Formula & System & Functional & Remark & IR intensity per cell from the dynamic dipole normal to the surface [km/mol] \\
\hline
α-cristobalite SiO$_{2}$(101) slab bearing 4.9 single silanols (≡Si-OH) per square nanometer of surface & band of the Si-O stretch of O bonded to Hf and Si (mixed with the Hf-O stretch of O bonded to Hf and Si; motion of the slab's own bonds; one mode per cell) at the reacting site after the step O-Hf(C5H5)(NMe2)2* → O-HfH(C5H5)(NMe2)* + MeN=CH2 (earlier: HfCp(NMe2)3 binds at O-H and loses NMe2 as HNMe2), in-plane cell area of 1.6 nm² & rev-vdW-DF2 & not checked against measurements; the product may have lower forms & 400 \\
otherwise H-covered Si(001)-2×1, with its top layer of Ge & band of the rock of BH2 bonded to two Ge (mixed with the twist of BH2 bonded to two Ge; one mode per cell) at the reacting site after the step B2H6(g) → BH3* + BH3(g) (at the two atoms of one dimer (bare Ge and bare Ge)), in-plane cell area of 2.4 nm² & rev-vdW-DF2 & not checked against measurements; the product may have lower forms & 0.0 \\